First-principles data

We ran r²SCAN+rVV10 on Cs3La2US6 in C2/m and found that its net magnetic moment μ is 0.00 Bohr magnetons per atom. When Mn2GeTe2F2 in P-4m2 is calculated with DFT-r2SCAN, the net magnetic moment μ is 0.00 Bohr magnetons per atom. When CrH<sub>2</sub>Cl<sub>6</sub> in #15 is calculated with r²SCAN+U+rVV10, the net magnetic moment μ is 0.22 Bohr magnetons per atom. We ran DFT-r2SCAN on Y5Tc2O12 in C2/m and found that its net magnetic moment μ is 0.00 Bohr magnetons per atom. We ran r²SCAN+U on Li<sub>3</sub>Ni(CO<sub>3</sub>)(PO<sub>4</sub>) in #11 and found that its net magnetic moment μ is 0.00 Bohr magnetons per atom. We ran DFT-r2SCAN on V5S4 in I4/m and found that its net magnetic moment μ is 0.00 Bohr magnetons per atom. When V2Co3Pt in Cmmm is calculated with DFT-r2SCAN, the net magnetic moment μ is 0.00 Bohr magnetons per atom. We ran DFT-r2SCAN on NbCo4Al5 in P4/mmm and found that its net magnetic moment μ is 0.00 Bohr magnetons per atom. When Ag<sub>2</sub>CuRhF<sub>6</sub> in #14 is calculated with DFT-r2SCAN, the net magnetic moment μ is 0.00 Bohr magnetons per atom. When MgMoF<sub>6</sub> in #163 is calculated with r²SCAN+U, the net magnetic moment μ is 0.00 Bohr magnetons per atom. When Y<sub>2</sub>Ni<sub>4</sub>Ga<sub>3</sub>Sn in #115 is calculated with DFT-r2SCAN, the net magnetic moment μ is 0.07 Bohr magnetons per atom. We ran r²SCAN+U on Li3Fe2(PO4)2F2 in P-1 and found that its net magnetic moment μ is 0.00 Bohr magnetons per atom. We ran DFT-r2SCAN on Mg2PtGaO6 in R3 and found that its net magnetic moment μ is 0.09 Bohr magnetons per atom. When Rb<sub>3</sub>PtO<sub>2</sub> in #58 is calculated with r²SCAN+rVV10, the net magnetic moment μ is 0.00 Bohr magnetons per atom. We ran r²SCAN+rVV10 on Ag<sub>2</sub>PbRuBr<sub>8</sub> in #10 and found that its net magnetic moment μ is 0.00 Bohr magnetons per atom. We ran DFT-r2SCAN on VCu in #11 and found that its net magnetic moment μ is 0.00 Bohr magnetons per atom. We ran r²SCAN+rVV10 on CrNb2S6 in C2/m and found that its net magnetic moment μ is 0.28 Bohr magnetons per atom. We ran DFT-r2SCAN on LiCa2PuO6 in P21/c and found that its net magnetic moment μ is 0.10 Bohr magnetons per atom. We ran r²SCAN+rVV10 on K<sub>3</sub>Ce<sub>3</sub>MgSe<sub>8</sub> in #166 and found that its net magnetic moment μ is 0.07 Bohr magnetons per atom. We ran DFT-r2SCAN on Ti<sub>3</sub>VIn<sub>2</sub>C<sub>2</sub> in #156 and found that its net magnetic moment μ is 0.00 Bohr magnetons per atom. We ran r²SCAN+U+rVV10 on Ag<sub>6</sub>MnCl<sub>12</sub> in #148 and found that its net magnetic moment μ is 0.06 Bohr magnetons per atom. We ran r²SCAN+U on Pu<sub>2</sub>I<sub>5</sub> in #15 and found that its net magnetic moment μ is 1.57 Bohr magnetons per atom. When Mn<sub>3</sub>NiIr<sub>12</sub> in #123 is calculated with DFT-r2SCAN, the net magnetic moment μ is 0.01 Bohr magnetons per atom. When CaCo2F6 in P-31m is calculated with r²SCAN+U, the net magnetic moment μ is 0.67 Bohr magnetons per atom.